Computed values

[DFT (PBE)] Mo2ReS5Se, sheet, +0.8% biaxial strain in its plane: energy relative to the unstrained cell = 1.218 meV/atom, mean in-plane stress, positive in tension = 1.103 N/m
[DFT (PBEsol)] Cd2BeSe3 (space group P3m1): bulk modulus = 56 GPa